Calculated properties

When GeSi2O6 (C2/c) is calculated with DFT-PBEsol, the E_f is -2.44 eV per atom. We ran DFT-r2SCAN on Mg5ZnGeO8 (Immm) and found that its E_f is -2.57 eV per atom. When CaLaPd4Ge2 (P-6m2) is calculated with vdW-DF3-opt1 (remark: doubtful: it includes the strain energy of another functional's geometry), the E_f is -0.74 eV per atom. When orthorhombic Ta3WAl12 (No. 71) is calculated with PET-OMAD-S (machine-learned potential), the E_f is -0.27 eV per atom. When monoclinic Ag3Cl5 (No. 12) is calculated with TM (remark: doubtful: it includes the strain energy of another functional's geometry), the E_f is -0.45 eV per atom. We ran DFT-PBEsol on cubic Ge7C (No. 215) and found that its E_f is 0.30 eV per atom. When orthorhombic Nb3GeC (No. 63) is calculated with DFT-r2SCAN, the E_f is -0.67 eV per atom. We ran DFT-r2SCAN on monoclinic SnGe (No. 8) and found that its E_f is 0.06 eV per atom. We ran DFT-PBEsol on tetragonal TaGa2Al (No. 139) and found that its E_f is -0.23 eV per atom. We ran DFT-r2SCAN on tetragonal Hf5Pd3 (No. 123) and found that its E_f is -0.53 eV per atom. We ran DFT-PBEsol on orthorhombic CaIr2B2 (No. 70) and found that its E_f is -0.66 eV per atom. When monoclinic SrAg2Te2 (No. 15) is calculated with DFT-PBEsol, the E_f is -0.63 eV per atom. When monoclinic TiV3Pd8 (No. 12) is calculated with SevenNet-0 (machine-learned potential), the E_f is -0.38 eV per atom. When monoclinic Ta4Mo3 (No. 12) is calculated with WC (remark: doubtful: it includes the strain energy of another functional's geometry), the E_f is -0.17 eV per atom. When Y6PdPtAg4 (I4/mmm) is calculated with DFT (LDA) (remark: doubtful: it includes the strain energy of another functional's geometry), the E_f is -0.57 eV per atom. When rhombohedral Ge9C (No. 160) is calculated with DFT-PBEsol, the E_f is 0.28 eV per atom. We ran mBEEF on Ir2AlInO8 (P-1) and found that its E_f is -1.46 eV per atom. We ran DFT-r2SCAN on monoclinic BaAgVTe3 (No. 11) and found that its E_f is -0.93 eV per atom. When orthorhombic Cu4Zn2SiGeSe8 (No. 38) is calculated with DFT-r2SCAN, the E_f is -0.46 eV per atom. When monoclinic BaCaCu8P4 (No. 12) is calculated with DFT-r2SCAN, the E_f is -0.44 eV per atom. We ran DFT-PBEsol on tetragonal CaZn2Sn2 (No. 139) and found that its E_f is -0.30 eV per atom. We ran PET-OMat-S (machine-learned potential) on monoclinic Y2CoIn2 (No. 12) and found that its E_f is -0.39 eV per atom. When tetragonal Au4Cu (No. 87) is calculated with DFT-r2SCAN (remark: doubtful: it includes the strain energy of another functional's geometry), the E_f is 0.01 eV per atom. We ran r2SCAN+SOC on cubic Ba3Pd4Zn4 (No. 217) and found that its E_f is -0.51 eV per atom.